At the B2GP-PLYP-D3(BJ)//ωB97X-D3(BJ) level, the gas-phase ion-pair formation e⁻ + TeO2F2 → TeOF2⁺ + O⁻ + e⁻ (remark: not checked against measurements) shows a thermochemical threshold energy at 0 K of 11.55 eV.
At the r2SCAN-D4//ωB97X-D3(BJ) level, the gas-phase EI fragmentation ReH2 + e⁻ → [ReH]⁺ + H + 2e⁻ (remark: not checked against measurements; a ground state's spin is unsure) shows a thermochemical threshold energy at 0 K of 10.05 eV.
At the PBE0-D3(BJ)//ωB97X-D3(BJ) level, the gas-phase DEA reaction AlFCl2 + e⁻ → AlFCl + Cl⁻ (remark: not checked against measurements) shows a thermochemical threshold energy at 0 K of 1.31 eV.
According to PBE0-D3(BJ)//ωB97X-D3(BJ), the gas-phase EI fragmentation Si2H3 + e⁻ → [SiHSiH]⁺ + H + 2e⁻ (parent molecule: disilenyl radical) (remark: not checked against measurements) has a thermochemical threshold energy at 0 K of 10.15 eV.
According to ωB97M-V//ωB97X-D3(BJ), the gas-phase dissociative ionization e⁻ + Al(iPr)Cl2 → Al(iPr)Cl + Cl⁺ + 2 e⁻ (remark: not checked against measurements) has a thermochemical threshold energy at 0 K of 18.11 eV.
At the B2GP-PLYP-D3(BJ)//ωB97X-D3(BJ) level, the gas-phase dissociative ionization e⁻ + IrCp(C2H4)2 → IrCp(C2H4) + C2H4⁺ + 2 e⁻ (remark: not checked against measurements) shows a thermochemical threshold energy at 0 K of 12.56 eV.
At the ωB97M-V//ωB97X-D3(BJ) level, the gas-phase DEA channel FeI2(CO) + e⁻ → FeI2⁻ + CO (remark: not checked against measurements) shows a thermochemical threshold energy at 0 K of -1.99 eV.
According to B2GP-PLYP-D3(BJ)//ωB97X-D3(BJ), OH⁻ formation from AlO(OH) by gas-phase DEA with loss of neutral AlO (remark: not checked against measurements) has a thermochemical threshold energy at 0 K of 3.22 eV.